Ba,Mo-codoped polar orthorhombic HfO2 (Pca2₁) with 3.12% Ba and 3.12% Mo on the cation sites, stress-free, one quasi-random Hf30BaMoO64 cell, single domain, axis 1 the long one and 3 along the polarization as counted from fluorite by r2SCAN+rVV10 (remark: functionals disagree widely) -> clamped-ion piezoelectric constant e33 0.62 C/m², internal-strain part of the piezoelectric constant e33 -2.32 C/m²
the reaction Ru(acac)2(CO)2* + H* → Ru(acac)(CO)2* + Hacac* on Al-terminated RuAl(100), Hacac: acetylacetone (enol), acac: acetylacetonate by harmonic transition-state theory on rev-vdW-DF2 (remark: this method missed its lab check on barriers; the barrier may be too low, as DFT didn't follow the whole path; the barrier may be far too high, as the path may not begin at the reactant's lowest pose; only an estimate, as no saddle converged) -> log10 of the forward rate constant in s⁻¹ (200 °C, per site at unit coverages) -3.3, log10 of the forward rate constant in s⁻¹ (300 °C, per site at unit coverages) -0.2, log10 of the forward rate constant in s⁻¹ (400 °C, per site at unit coverages) 2.0
elementary step Rh(acac)(CO)2(ads) → Rh(CO)2(ads) + acac(ads) on CH3-precovered Rh(111) (6.4 CH3/nm²), 1.57 nm² cell, acac: acetylacetonate by harmonic transition-state theory on rev-vdW-DF2 (remark: this method missed its lab check on clean surfaces' barriers; any barrier to entering the layer is left out; DFT didn't follow the whole path; may be too fast, as any rise to the separated fragments isn't counted) -> log10 of the reaction probability per collision from the gas (300 °C, if the layer doesn't block it) -10.4
polar orthorhombic (Pca21) Hf0.5Zr0.5O2 with Ti on 12.5% of the cation sites, (111) film at -2% biaxial strain, one quasi-random Hf14Zr14Ti4O64 cell by r2SCAN+rVV10 -> effective coordination number of Ti 6.3, mean bond length of Ti 2.016 Å, effective coordination number of Hf 6.8, mean bond length of Hf 2.114 Å, effective coordination number of Zr 6.7, mean bond length of Zr 2.127 Å
magnesium monoxide (Fm-3m, cubic), defect pair of Ga at the Mg position and the Mg vacancy (GaMg–VMg), charge +1, spin 1, about C2v symmetry, nucleus: O with 6 Mg at 2.08 to 2.15 Å, 2.93 Å from the atom with the most spin, mean of 4 alike by DD-PBE0 on HSE06 geometries -> isotropic ¹⁷O hyperfine coupling a -1.41 MHz, axial ¹⁷O hyperfine coupling b (A∥ = a + 2b) -2.25 MHz, quadrupole coupling eQVzz/h of ¹⁷O -0.64 MHz, net spin on the atom (in its Voronoi cell) 0.023 electrons
antipolar orthorhombic (Pbca) ZrO2 with In on 6.25% of the cation sites and compensating vacancies on 1.56% of the O sites, clamped to the polar phase's (111) plane at 0% biaxial strain, in its own lowest orientation, one quasi-random Zr30In2O63 cell by r2SCAN+rVV10 -> mean Bader charge of In 2.01 e, mean Bader charge of Zr 2.69 e, mean Bader charge of O -1.34 e
gas-phase reaction Ru(chd)(CO)2 + HOSiH2OSiH2OH → RuH(OSiH2OSiH2OH)(chd)(CO)2, second reactant: a molecular model of a pair of neighbouring silanols; surface modeled: silica; chd: 1,3-cyclohexadiene by PBE0-D3(BJ)//ωB97X-D3(BJ) (remark: not checked against measurements; the new group bends back onto the metal, which a surface may not allow) -> reaction enthalpy at 298 K -55.5 kJ/mol
uncoated θ-TaN(0001) whose outermost layer is Ta, ordered monolayer of the carboxylic acid C5H10O2 (R-COOH → RCOO* + ½ H2, R = butyl), 3.84 molecules per nm², 2 per cell by r2SCAN+rVV10 on rev-vdW-DF2 geometries (remark: not checked against measurements; the uncoated surface has a lower, rebuilt form; a carboxylate has bent over, and binds through its carbon too) -> reaction energy per molecule (from the uncoated surface and the gas, negative if favourable) -3.83 eV